First-principles data

Q: What does PET-OMAD-S (machine-learned potential) give for a neutral Se_S center in Y₆PSe₃S₂ (C2/m, no. 12) (36-atom simulation cell, with respect to the elemental phases)?
A: The formation energy E_f is 0.6 eV.

Q: What does DFT (PBEsol) give for PtGeSb (P2₁/c, no. 14)?
A: The density of electronic states g(E) within roughly 0.4 eV on either side of the Fermi level is 0.153 states/eV per atom.

Task: estimate the SOGGA result for an Au_Ir center in HfIrCu₄ (F-43m, no. 216) (1 of 4 replaced).
Answer: density of electronic states g(E) within roughly 0.4 eV on either side of the Fermi level 0.531 states/eV per atom

Task: estimate the r2SCAN meta-GGA result for BaBeAsH (P3m1, no. 156).
Answer: VRH shear modulus G 43.02 GPa, E_VRH 103.1 GPa, stiffness matrix element C11 118.4 GPa, stiffness matrix element C12 25.19 GPa, stiffness matrix element C13 31.12 GPa and stiffness matrix element C33 102.3 GPa

Q: What does HSE06 hybrid DFT give for the In₂Al₃P₃Sb₂(11-20) surface (R3m, no. 160) (film thickness 6.2 Å)?
A: The electron affinity is 4.6 eV.

Task: estimate the HSE12+SOC result for Ge₅S₂Se₂Te (R3m, no. 160).
Answer: calculated smallest direct gap 1.008 eV and harmonic average of the effective mass of holes over crystal directions 0.352 m0

Task: estimate the HSE06 hybrid DFT result for a neutral Ti vacancy (site 1 of 2) in Ti3ZnO (Cmcm) (30-atom cell, from the pure elements) (remark: doubtful: it includes the strain energy of another functional's geometry).
Answer: formation energy E_f 2.3 eV

Q: What does optB88-vdW give for a neutral Cuᵢ center in Ga₂Al₄P₃Sb₃ (Pm, no. 6) (48-atom simulation cell, with respect to the elemental phases) (remark: doubtful: it includes the strain energy of another functional's geometry)?
A: The formation energy E_f is 1.9 eV.